Calculated properties

Calculations on adsorbed O3 on hydroxylated bixbyite-type Y2O3(111), 3.1 bridging OH/nm² (coverage 0.52 × 10¹⁴ cm⁻², molecular state) with r²SCAN+rVV10 (remark: the gap nearly closes, so it's sensitive to the cell and method) yield a net Bader charge of the adsorbate of -0.89 e, a vacuum level shift upon adsorption of 0.33 eV and an absolute Hirshfeld spin moment of the adsorbate of 0.94 μB.

With CCSD(T)//ωB97X-D3(BJ), we obtain for vapor-phase C2F2 splitting into two neutral CF species (parent molecule: difluoroacetylene) (remark: not checked against measurements) a bond dissociation energy at 0 K of 4.85 eV.

Calculations on the reaction BHCl* → BH* + Cl* on Rh(111) with rev-vdW-DF2 (remark: not checked against measurements) yield a ΔEr (each adsorbed species calculated separately) of -0.83 eV.

With LAK on r²SCAN geometries, we obtain for an O atom (bonded to 1 Ga and 2 Zn; 2.49 Å from the defect) at an O vacancy holding one H (charge -1; as H on metal; the missing O was bonded to 2 Ga and 1 Zn; nearest metals Ga at 1.9 Å, Zn at 1.9 Å, Ga at 2.4 Å, Zn at 3.2 Å and Ga at 3.3 Å) in amorphous Ga-Zn oxide (Ga:Zn = 1:1) (remark: such values missed their lab check; a learned potential made the glass; metals trap two of the electrons, and in HSE06 such forms are almost never as stable as charge +1) a ¹⁷O QCC (C_Q) of -3.80 MHz.

Calculations on a Zn atom (bonded to 5 O; 3.45 Å from the defect) at an O vacancy holding one H (charge -1; as H on metal; the missing O was bonded to 2 In and 1 Ga; nearest metals Ga at 1.7 Å, In at 2.1 Å, Zn at 2.7 Å, In at 3.4 Å and Zn at 3.5 Å) in amorphous phase of In-Ga-Zn-O with 4:2:3 cation stoichiometry with DFT-r2SCAN (remark: not checked against measurements; a learned potential made the glass; it may ionize in a larger cell; metals trap two of the electrons, and in HSE06 such forms are almost never as stable as charge +1; includes a lasting rearrangement of the glass; without the cell's charged background, about 0.2 eV higher per unit of positive charge; with the core hole its sign may differ) yield an initial-state ΔBE(Zn 1s) vs. the Zn mean in the defect-free film of -0.57 eV and a Zn 1s binding energy shift in the initial-state approximation, relative to the same atom without the defect of -0.49 eV.

With PBE0-D3(BJ)//ωB97X-D3(BJ), we obtain for the gas-phase reaction MoF6 + Si(NH2)(OSiH3)3 → Mo(NHSi(OSiH3)3)F5 + HF (second reactant: a molecular model of an amino group on oxide; surface modeled: silicon oxynitride) (remark: not checked against measurements) an activation enthalpy ΔH‡ at 298 K for the singlet pathway from isolated reactants of 61.2 kJ/mol.

Calculations on V(Ga)-V(N) in wurtzite GaN (space group P63mc) (total magnetic moment 1 μB for q = -1 and 0 μB for q = -2) with DD-r²SCAN yield a configuration-coordinate difference ΔQ between the q = -1 and q = -2 equilibrium geometries of 1.71 amu^½ Å and a maximum atomic displacement between charge states -1 and -2 of 0.11 angstrom.

With DFT-r2SCAN, we obtain for Al (space group Fm-3m) (under a constant hydrostatic pressure of 4 GPa, in tension along [111], other stresses relaxed, stress and strain counted from the hydrostatic state) (remark: past the first instability in r2SCAN) a true stress in tension at 32.5% strain of 15.7 GPa.